## HgGeS [Pmmn, #59]
r2SCAN+rVV10 results
theoretical energy gap: 0.0 eV

## Ba2NiUO6 [Fm-3m, #225]
r2SCAN+U results
volumetric mass density: 7.61 g cm⁻³
energy relative to competing phases: -11 meV/atom

## CaZrTi2O7 [P-1, #2]
HSE06 results
magnetic moment per atom: 0.0 μB/atom

## SiS2 [P42/nmc, #137]
r2SCAN+rVV10 results
formation energy: -0.7 eV per atom
measured: SiS2 (Ibam): formation enthalpy -250.6 kJ/mol (298 K)

## Ba4ZrO6 [R-3c], (11-20) surface
r²SCAN results
ionization potential: 3.6 eV

## Sc4SbTe4 [C2/m, #12]
Eliashberg theory (on r2SCAN's linear response, with PBEsol's spin-orbit correction) results
μ₀H_c(0 K): 0 mT

## Zn2SnSe4 [I-42m, #121], (103) slab
r²SCAN results
surface energy per unit area: 0.5 J/m²

## HgCd2S3 [Cmc21]
r2SCAN+rVV10 results
magnetic moment per atom: 0.0 μB/atom

## PrNHCl [P63mc, #186]
the Bethe-Salpeter equation for an X-ray absorption spectrum (on r2SCAN's bands) results
BSE-calculated cross-section σ at the first peak of the nitrogen K-edge NEXAFS spectrum: 2.25 Mb

## Sr4CaGe3 [I4/mcm, #140]
r²SCAN results
√⟨v_F²⟩: 2.04 10⁵ m/s
a-axis plasma energy ħω_p: 0.46 eV
Drude plasma frequency for E ∥ b: 0.46 eV
ħω_p,c: 0.46 eV

## KTb2CuSe4 [Cmcm]
r²SCAN results
remark: 4f moments left out
magnetic moment per atom: 0.0 μB/atom

## BaGeO3 [P-1]
r²SCAN results
magnetic moment per atom: 0.0 μB/atom

## TiOF [P4/mmm, #123]
r2SCAN+D4 results
bulk modulus B: 203 GPa

## Y2CoSi2 [C2/m, #12]
r²SCAN results
√⟨v_F²⟩: 2.47 10⁵ m/s

## LaIrAs [I41md, #109]
Meep, on r2SCAN results
image contrast of the mask's dense lines: 96.5 %
two-pitch best-focus delta of the mask: 5.8 nm

## YPd4 [P4/m, #83]
r²SCAN results
formation energy: -0.7 eV per atom

## Ti2Ge [P-62m, #189]
r²SCAN results
√⟨v_F²⟩: 2.83 10⁵ m/s
a-axis plasma energy ħω_p: 1.57 eV
Drude plasma frequency for E ∥ b: 1.57 eV
ħω_p,c: 3.96 eV

## K2SiN2 [Ibam, #72]
r²SCAN results
modulus of rigidity: 21 GPa
modulus of elasticity: 56 GPa

## Mg2BiN [R-3m, #166], (10-14) slab
r²SCAN results
surface energy per unit area: 0.7 J/m²

## Y6In2O [Fm-3m, #225]
r²SCAN results
formation energy: -1.0 eV per atom

## Sr3Ta4O12 [Im-3m, #229]
r2SCAN, intrinsic part, bands filled at 300 K results
SHC for spin along the spin-current direction (r2SCAN): 0 ħ/e S/cm
σ_SH (r2SCAN): -55 ħ/e S/cm

## KGdCuO3 [C2/m]
r2SCAN+U results
volume: 14 Å^3/atom

## InGaBi2 [I-42d]
r2SCAN+rVV10 results
visible light transmission (VLT) at 10 nm film thickness: 34 %
localized surface plasmon resonance quality factor −ε_1/ε_2 at 633 nm: 0.00
reflectance (633 nm): 41 %
polarised reflectance contrast ΔR at 633 nm: 0 points
average interband ε_2 from 800 to 2500 nm: 18.2
average 700–1350 nm optical absorption per particle volume for a small spherical nanoparticle in water: 4.7 μm² per μm³

## Ta7Mo [Cmmm]
r2SCAN+rVV10 results
volume: 18 Å^3/atom

## Hf2Ta2Rh [I4/mmm]
r²SCAN results
formation energy: -0.4 eV per atom

## Sc2TeS2 [Immm, #71]
r2SCAN+rVV10 results
modulus of rigidity: 34 GPa
modulus of elasticity: 85 GPa

## SnSi2O6 [C2/c, #15]
r²SCAN results
volumetric mass density: 4.12 g cm⁻³
energy relative to competing phases: 51 meV/atom
cohesive energy: 5.85 eV per atom

## Y3As2Te [Immm]
r²SCAN results
formation energy: -1.8 eV per atom

## Li2SrSiO4 [P3121, #152]
r²SCAN results
volume: 11 Å^3/atom

## SrAgP [P63/mmc, #194]
HSE06 results
theoretical energy gap: 0.9 eV

## Cd2SnO4 [Pbam], carriers: electrons
full matrix elements in PBEsol, on HSE06's bands results
electron mobility calculated with full electron–phonon matrix elements: 350 cm2/V·s

## Nd4Sb3 [I-43d]
r2SCAN+rVV10 results
volumetric mass density: 7.39 g cm⁻³
energy relative to competing phases: 9 meV/atom
electronic density of states at the Fermi level N(E_F): 0.99 per eV per atom